{"compound": "V2FeCoP2", "space_group": "No. 26", "method": "r²SCAN", "theoretical bandgap [eV]": 0.0}
{"compound": "Ca6N3I2Cl", "space_group": "No. 164", "method": "HSE06", "theoretical bandgap [eV]": 3.4}
{"compound": "Tl3CrNp2Te6", "space_group": "C2/m", "method": "HSE06", "theoretical bandgap [eV]": 0.0}
{"compound": "MgCdS2", "space_group": "No. 156", "method": "r²SCAN", "theoretical bandgap [eV]": 2.5}
{"compound": "MnScGaS4", "space_group": "Pnma", "method": "HSE06", "theoretical bandgap [eV]": 2.3}
{"compound": "BaCdAsF", "space_group": "No. 129", "method": "HSE06", "theoretical bandgap [eV]": 1.6}
{"compound": "Ag2GeSiS4", "space_group": "No. 31", "method": "HSE06", "theoretical bandgap [eV]": 2.5}
{"compound": "Na8Sb2Po", "space_group": "Immm", "method": "HSE06", "theoretical bandgap [eV]": 0.8}
{"compound": "CoMn5S8", "space_group": "No. 216", "method": "HSE06", "theoretical bandgap [eV]": 0.0}
{"compound": "Li2CdSiO4", "space_group": "No. 62", "method": "HSE06", "theoretical bandgap [eV]": 4.6}
{"compound": "LaScRuSi2", "space_group": "I-4m2", "method": "HSE06", "theoretical bandgap [eV]": 0.0}
{"compound": "CsClF4", "space_group": "I4/mcm", "method": "HSE06", "theoretical bandgap [eV]": 5.6}